Relaxed structures from a DFT study of the reaction O-AlEt2* + O3 → O-AlEt(CH2CH2-OOOH)* (oxidant's insertion; following O-H* + AlEt3 → O-AlEt2* + C2H6; the grafted Al is bonded to one O and one OH of the surface) on hydroxylated α-Al2O3(0001), with 15.3 bridging OH per nm²

They can include metastable forms and reference structures, such as a clean host or a free molecule. Learned potentials proposed many of the starting structures, and made any amorphous part.

A slab (Al50C4H30O87), relaxed in r2SCAN+rVV10 with the first 35 atoms held:
171
Lattice="12.5758 0 0 -6.2879 10.891 0 0 0 25" pbc="T T F"
Al 0.001 0 6
Al 8.085 1.556 6
Al 3.594 3.112 6
Al -0.897 4.668 6
Al 7.187 6.224 6
Al 2.696 7.78 6
Al -1.796 9.335 6
O 11.002 0.59 6.137
O 1.299 1.069 6.137
O 3.871 1.453 6.137
O 6.511 2.146 6.137
O 9.383 2.625 6.137
O -0.621 3.009 6.137
O 2.019 3.702 6.137
O 4.892 4.181 6.137
O 7.464 4.565 6.137
O -2.472 5.258 6.137
O 0.401 5.737 6.137
O 2.972 6.121 6.137
O 5.612 6.814 6.137
O -4.091 7.293 6.137
O -1.519 7.677 6.137
O 1.121 8.369 6.137
O 3.994 8.848 6.137
O 6.565 9.233 6.137
O -3.37 9.925 6.137
O -0.498 10.404 6.137
O 2.074 10.788 6.137
Al 5.39 1.038 7.002
Al 0.899 2.594 7.002
Al 8.984 4.149 7.002
Al 4.492 5.705 7.002
Al 0.001 7.261 7.002
Al -4.49 8.817 7.002
Al 3.594 10.373 7.002
Al 2.695 0.519 7.283
Al 10.78 2.073 7.28
Al 6.29 3.63 7.281
Al 1.798 5.189 7.281
Al -2.695 6.743 7.278
Al 5.389 8.299 7.282
Al 0.9 9.854 7.28
O 4.275 0.067 8.283
O 6.787 0.558 8.277
O 9.597 0.932 8.276
O -0.211 1.622 8.276
O 2.299 2.121 8.288
O 5.108 2.492 8.285
O 7.868 3.175 8.281
O 10.379 3.669 8.271
O 0.62 4.046 8.282
O 3.38 4.729 8.286
O 5.889 5.223 8.284
O 8.697 5.599 8.277
O -1.118 6.289 8.271
O 1.402 6.783 8.279
O 4.208 7.152 8.282
O 6.97 7.844 8.279
O -3.094 8.339 8.276
O -0.285 8.712 8.279
O 2.476 9.4 8.278
O 4.993 9.893 8.274
O -4.774 10.269 8.279
Al -0.904 4.666 9.137
Al 7.189 6.224 9.146
Al -0.001 0 9.151
Al 8.087 1.549 9.152
Al 3.6 3.111 9.156
Al 2.698 7.783 9.164
Al -1.799 9.334 9.153
Al 5.391 1.03 9.614
Al 0.899 2.595 9.616
Al 8.977 4.143 9.61
Al 4.496 5.707 9.614
Al -0.007 7.273 9.601
Al -4.494 8.818 9.61
Al 3.592 10.369 9.613
O -0.632 3.23 10.442
O 0.195 5.641 10.439
O 8.36 0.115 10.461
O 11.192 0.483 10.451
O 1.121 0.967 10.469
O 3.867 1.676 10.466
O 6.696 2.028 10.466
O 9.194 2.515 10.464
O 2.217 3.61 10.5
O 4.698 4.082 10.502
O 7.458 4.784 10.463
O -2.294 5.141 10.458
O 2.978 6.321 10.471
O 5.801 6.705 10.473
O 8.301 7.183 10.463
O -1.524 7.897 10.458
O 1.307 8.234 10.475
O 3.799 8.736 10.453
O 6.564 9.455 10.46
O -3.184 9.809 10.467
O -0.678 10.291 10.468
Al 1.743 5.227 11.333
Al 2.7 0.504 11.398
Al 10.78 2.066 11.384
Al 6.301 3.617 11.387
Al -2.685 6.735 11.388
Al 5.372 8.314 11.388
Al 0.914 9.835 11.391
Al 12.559 0.025 11.723
Al 8.065 1.563 11.728
Al 3.577 3.1 11.734
Al -0.926 4.672 11.701
Al 7.172 6.236 11.706
Al -1.805 9.345 11.725
Al 2.67 7.751 11.766
O 0.639 4.192 12.501
O 6.943 0.428 12.613
O 9.609 1.098 12.559
O -0.421 1.548 12.616
O 2.452 1.992 12.62
H 0.324 2.172 12.637
O 5.133 2.637 12.557
O 7.662 3.094 12.624
O -2.044 3.553 12.601
H 8.424 3.697 12.65
O 6.035 5.119 12.615
O 8.706 5.761 12.561
O -1.311 6.191 12.613
O 4.258 7.359 12.57
O 6.818 7.789 12.61
O -2.942 8.217 12.599
H 7.571 8.409 12.559
O -0.265 8.851 12.561
O 2.27 9.3 12.624
O 5.132 9.801 12.57
O -4.764 10.429 12.562
O -2.211 10.865 12.626
H 4.835 0.582 12.65
H 4.169 5.102 12.71
O 1.693 6.558 12.697
H -0.562 6.809 12.661
H 3.039 9.894 12.655
O 3.314 4.612 12.812
H 7.333 0.141 13.442
H -1.676 3.276 13.444
H 0.663 4.454 13.437
H 9.8 1.29 13.477
H 2.802 1.709 13.468
H 5.328 2.804 13.478
H 6.41 4.832 13.452
H 8.899 5.964 13.476
H 4.326 7.715 13.471
H -2.6 7.957 13.458
H -0.08 9.07 13.474
H 5.344 9.632 13.495
H -4.614 10.616 13.488
Al 2.411 5.693 14.073
H 6.651 7.788 14.188
H 1.131 2.701 14.916
H -0.04 4.937 14.996
H 4.836 5.874 15.021
O 4.321 8.509 15.128
O 6.575 7.849 15.194
C 1.022 4.853 15.271
C 3.842 6.137 15.399
O 5.7 8.947 15.36
C 1.323 3.415 15.723
H 2.374 3.295 16.009
H 1.102 5.517 16.145
C 3.957 7.482 16.086
H 3.622 5.405 16.192
H 3.007 7.818 16.517
H 0.723 3.099 16.582
H 4.715 7.515 16.872

A slab (Al50C4H30O87), relaxed in r2SCAN+rVV10 with the first 35 atoms held:
171
Lattice="12.5758 0 0 -6.2879 10.891 0 0 0 25" pbc="T T F"
Al 0.001 0 6
Al 8.085 1.556 6
Al 3.594 3.112 6
Al -0.897 4.668 6
Al 7.187 6.224 6
Al 2.696 7.78 6
Al -1.796 9.335 6
O 11.002 0.59 6.137
O 1.299 1.069 6.137
O 3.871 1.453 6.137
O 6.511 2.146 6.137
O 9.383 2.625 6.137
O -0.621 3.009 6.137
O 2.019 3.702 6.137
O 4.892 4.181 6.137
O 7.464 4.565 6.137
O -2.472 5.258 6.137
O 0.401 5.737 6.137
O 2.972 6.121 6.137
O 5.612 6.814 6.137
O -4.091 7.293 6.137
O -1.519 7.677 6.137
O 1.121 8.369 6.137
O 3.994 8.848 6.137
O 6.565 9.233 6.137
O -3.37 9.925 6.137
O -0.498 10.404 6.137
O 2.074 10.788 6.137
Al 5.39 1.038 7.002
Al 0.899 2.594 7.002
Al 8.984 4.149 7.002
Al 4.492 5.705 7.002
Al 0.001 7.261 7.002
Al -4.49 8.817 7.002
Al 3.594 10.373 7.002
Al 2.695 0.519 7.283
Al 10.78 2.074 7.281
Al 6.29 3.63 7.281
Al 1.797 5.188 7.281
Al -2.695 6.743 7.279
Al 5.391 8.299 7.281
Al 0.899 9.854 7.28
O 4.275 0.068 8.282
O 6.788 0.558 8.278
O 9.596 0.931 8.281
O -0.214 1.622 8.278
O 2.297 2.121 8.287
O 5.107 2.492 8.285
O 7.868 3.175 8.281
O 10.379 3.669 8.273
O 0.619 4.046 8.283
O 3.38 4.729 8.284
O 5.89 5.221 8.281
O 8.698 5.598 8.277
O -1.117 6.289 8.273
O 1.4 6.784 8.278
O 4.208 7.153 8.278
O 6.972 7.845 8.278
O -3.093 8.339 8.275
O -0.284 8.712 8.28
O 2.476 9.401 8.279
O 4.993 9.894 8.276
O -4.773 10.27 8.277
Al -0.905 4.666 9.141
Al 7.19 6.222 9.149
Al 0.002 0 9.151
Al 8.085 1.551 9.154
Al 3.599 3.111 9.156
Al 2.698 7.782 9.153
Al -1.799 9.334 9.154
Al 5.389 1.033 9.613
Al 0.898 2.598 9.617
Al 8.977 4.144 9.613
Al 4.497 5.704 9.609
Al -0.009 7.273 9.605
Al -4.49 8.815 9.611
Al 3.591 10.369 9.612
O -0.632 3.23 10.447
O 0.197 5.641 10.445
O 8.358 0.109 10.472
O 11.188 0.475 10.464
O 1.117 0.968 10.468
O 3.866 1.679 10.464
O 6.697 2.03 10.465
O 9.195 2.512 10.468
O 2.214 3.612 10.5
O 4.695 4.084 10.501
O 7.46 4.783 10.467
O -2.294 5.141 10.462
O 2.97 6.32 10.456
O 5.808 6.7 10.452
O 8.303 7.184 10.463
O -1.527 7.897 10.455
O 1.311 8.243 10.477
O 3.803 8.735 10.454
O 6.569 9.461 10.456
O -3.185 9.809 10.466
O -0.683 10.292 10.463
Al 1.745 5.225 11.347
Al 2.699 0.505 11.393
Al 10.78 2.068 11.389
Al 6.299 3.619 11.388
Al -2.69 6.736 11.391
Al 5.4 8.307 11.368
Al 0.895 9.84 11.39
Al 12.559 0.024 11.726
Al 8.067 1.564 11.731
Al 3.571 3.108 11.735
Al -0.928 4.675 11.708
Al 7.167 6.247 11.719
Al 2.677 7.74 11.734
Al -1.808 9.343 11.728
O 0.635 4.2 12.513
O 4.266 7.335 12.5
O 6.931 0.433 12.591
H 4.826 0.588 12.64
O 9.609 1.091 12.567
O -0.42 1.547 12.62
O 2.449 1.994 12.613
H 0.325 2.171 12.637
O 5.123 2.643 12.562
O 7.66 3.091 12.629
O -2.046 3.551 12.604
O 6.027 5.113 12.611
O 8.703 5.762 12.567
O -1.313 6.194 12.615
O 6.771 7.769 12.617
O -2.937 8.214 12.61
O -0.263 8.866 12.555
O 2.318 9.302 12.624
O 5.138 9.788 12.598
H 3.084 9.907 12.624
O -4.766 10.433 12.567
O -2.217 10.869 12.619
H 8.416 3.702 12.658
H 4.144 5.119 12.685
O 1.689 6.58 12.688
H -0.561 6.809 12.662
H 7.53 8.376 12.651
O 3.292 4.633 12.804
H 6.408 4.832 13.447
H 4.477 7.418 13.428
H 5.5 9.486 13.434
H 7.143 0.229 13.504
H 9.783 1.311 13.482
H 2.801 1.723 13.464
H 5.306 2.832 13.482
H -1.681 3.285 13.451
H 0.679 4.429 13.455
H 8.877 6.005 13.476
H -2.566 7.949 13.455
H -0.097 8.997 13.496
H -4.596 10.661 13.481
Al 2.393 5.756 14.099
H 1.78 9.094 14.104
H 1.259 2.627 14.814
H 4.875 6.369 14.861
O 1.218 9.122 14.941
H 0.075 4.823 15.122
H 3.812 8.58 15.247
C 1.156 4.752 15.317
C 3.87 6.39 15.305
O 1.379 7.803 15.492
C 1.527 3.295 15.637
H 2.604 3.182 15.804
C 3.659 7.746 15.951
H 3.907 5.641 16.108
H 1.276 5.35 16.229
H 1.028 2.918 16.534
O 2.355 7.887 16.535
H 4.299 7.935 16.819
